Calculated properties

At the r2SCAN+rVV10 with HSE06 band edges level, Ta (110) on a ThO2 (110) substrate shows an n-type barrier height of 1.96 eV.